With GGA-PBEsol, we obtain for sodium indium tungstate (NaInW2O8) (space group #13) (ordered, space group P2/c, 100% unlike pairs) a configurational energy relative to the ordered P2/c structure containing 0% unlike pairs of 7.392 meV per atom.